DFT results

HSEsol gives ordered Ba0.25Sr0.75Te0.5Se0.5 in #129 a net spin moment of 0.00 Bohr magnetons per atom.

DFT (LDA) gives C2 Ta1 Zr1 in #166 a net spin moment of 0.00 Bohr magnetons per atom.